WN in Pm-3m, C diffusing interstitially, C kicks out N and takes its lattice site en route; r²SCAN + harmonic transition-state theory (remark: not checked against measurements; a lower path may have been missed; reaching this path from the most stable site may cost more); base-10 logarithm of the diffusivity D (m²/s) at 100 °C: -81.9; base-10 logarithm of the diffusivity D (m²/s) at 400 °C: -47.6; base-10 logarithm of the diffusivity D (m²/s) at 800 °C: -31.8; effective activation energy of diffusivity, −k_B d(ln D)/d(1/T), at 400 °C: 5.69 eV; log10 D_0 (D_0 in m²/s, T = 400 °C): -5.0
VSi2 in P6222, S diffusing interstitially, kick-out of Si by S, fastest direction, within the (001) plane; RPBE + harmonic transition-state theory on rescaled r²SCAN geometries and vibrations (remark: not checked against measurements; an unconverged hop may be higher; most of the impurity would be trapped at vacancies, so a measured diffusivity would be lower; reaching this path from the most stable site may cost more); base-10 logarithm of the diffusivity D (m²/s) at 100 °C: -10.3; base-10 logarithm of the diffusivity D (m²/s) at 400 °C: -8.7; base-10 logarithm of the diffusivity D (m²/s) at 800 °C: -8.0; effective activation energy of diffusivity, −k_B d(ln D)/d(1/T), at 400 °C: 0.26 eV; log10 D_0 (D_0 in m²/s, T = 400 °C): -6.7
TiC in Fm-3m, S diffusing interstitially, in its equilibrium configuration S kicks out a host C atom and occupies its site; r²SCAN+rVV10 + harmonic transition-state theory on rescaled r²SCAN geometries and vibrations (remark: not checked against measurements; the lowest interstitial has a host atom off its site, which may take a high barrier to reach; in the undisturbed crystal it would dissolve less, bind to vacancies much more strongly and perhaps move faster; a lower path may have been missed; most of the impurity would be trapped at vacancies, so a measured diffusivity would be lower; reaching this path from the most stable site may cost more); base-10 logarithm of the diffusivity D (m²/s) at 100 °C: -83.7; base-10 logarithm of the diffusivity D (m²/s) at 400 °C: -49.7; base-10 logarithm of the diffusivity D (m²/s) at 800 °C: -34.0; effective activation energy of diffusivity, −k_B d(ln D)/d(1/T), at 400 °C: 5.64 eV; log10 D_0 (D_0 in m²/s, T = 400 °C): -7.4
IrO2 in P42/mnm, P diffusing interstitially, along [001], the fastest diffusion direction; r²SCAN+rVV10 + harmonic transition-state theory on rescaled r²SCAN geometries and vibrations (remark: not checked against measurements; one saddle of the network is mostly a move of host atoms, with an assumed prefactor; most of the impurity would be trapped at vacancies, so a measured diffusivity would be lower; reaching this path from the most stable site may cost more); base-10 logarithm of the diffusivity D (m²/s) at 100 °C: -37.2; base-10 logarithm of the diffusivity D (m²/s) at 400 °C: -23.5; base-10 logarithm of the diffusivity D (m²/s) at 800 °C: -17.1; effective activation energy of diffusivity, −k_B d(ln D)/d(1/T), at 400 °C: 2.29 eV; log10 D_0 (D_0 in m²/s, T = 400 °C): -6.4
TaSi2 in P6222, Cl migration by the interstitial mechanism, in the fastest direction, within the (001) plane; r²SCAN + harmonic transition-state theory (remark: not checked against measurements; one saddle of the network is mostly a move of host atoms, with an assumed prefactor; most of the impurity would be trapped at vacancies, so a measured diffusivity would be lower); base-10 logarithm of the diffusivity D (m²/s) at 100 °C: -17.2; base-10 logarithm of the diffusivity D (m²/s) at 400 °C: -12.6; base-10 logarithm of the diffusivity D (m²/s) at 800 °C: -10.5; effective activation energy of diffusivity, −k_B d(ln D)/d(1/T), at 400 °C: 0.76 eV; log10 D_0 (D_0 in m²/s, T = 400 °C): -6.9
TaC in Fm-3m, P diffusing interstitially, in its equilibrium configuration P kicks out a host C atom and occupies its site; r²SCAN + harmonic transition-state theory (remark: not checked against measurements; the small cell strains the interstitial, raising its energy; the small cell strains the saddle, raising its energy; most of the impurity would be trapped at vacancies, so a measured diffusivity would be lower; reaching this path from the most stable site may cost more); base-10 logarithm of the diffusivity D (m²/s) at 100 °C: -44.8; base-10 logarithm of the diffusivity D (m²/s) at 400 °C: -28.2; base-10 logarithm of the diffusivity D (m²/s) at 800 °C: -20.6; effective activation energy of diffusivity, −k_B d(ln D)/d(1/T), at 400 °C: 2.75 eV; log10 D_0 (D_0 in m²/s, T = 400 °C): -7.6
NiSi in Pnma, P migration by the interstitial mechanism, at rest P takes a site of Si and pushes that atom out, in the slowest direction, along [001]; RPBE + harmonic transition-state theory on rescaled r²SCAN geometries and vibrations (remark: not checked against measurements; the lowest interstitial has a host atom off its site, which may take a high barrier to reach; in the undisturbed crystal it would dissolve less, bind to vacancies much more strongly and perhaps move faster; one saddle of the network is mostly a move of host atoms, with an assumed prefactor; most of the impurity would be trapped at vacancies, so a measured diffusivity would be lower; reaching this path from the most stable site may cost more); base-10 logarithm of the diffusivity D (m²/s) at 100 °C: -28.4; base-10 logarithm of the diffusivity D (m²/s) at 400 °C: -18.7; base-10 logarithm of the diffusivity D (m²/s) at 800 °C: -14.4; effective activation energy of diffusivity, −k_B d(ln D)/d(1/T), at 400 °C: 1.58 eV; log10 D_0 (D_0 in m²/s, T = 400 °C): -6.9
CoSi in P213, S diffusing interstitially; r²SCAN+rVV10 + harmonic transition-state theory on rescaled r²SCAN geometries and vibrations (remark: not checked against measurements; the small cell strains the interstitial, raising its energy; the small cell strains the saddle, raising its energy; most of the impurity would be trapped at vacancies, so a measured diffusivity would be lower); base-10 logarithm of the diffusivity D (m²/s) at 100 °C: -13.1; base-10 logarithm of the diffusivity D (m²/s) at 400 °C: -10.7; base-10 logarithm of the diffusivity D (m²/s) at 800 °C: -9.6; effective activation energy of diffusivity, −k_B d(ln D)/d(1/T), at 400 °C: 0.39 eV; log10 D_0 (D_0 in m²/s, T = 400 °C): -7.8
W in Pm-3n, C migration by the interstitial mechanism; RPBE + harmonic transition-state theory on rescaled r²SCAN geometries and vibrations (remark: the same calculation in r2SCAN missed its lab check on diffusivities); base-10 logarithm of the diffusivity D (m²/s) at 100 °C: -16.8; base-10 logarithm of the diffusivity D (m²/s) at 400 °C: -12.3; base-10 logarithm of the diffusivity D (m²/s) at 800 °C: -10.2; effective activation energy of diffusivity, −k_B d(ln D)/d(1/T), at 400 °C: 0.76 eV; log10 D_0 (D_0 in m²/s, T = 400 °C): -6.6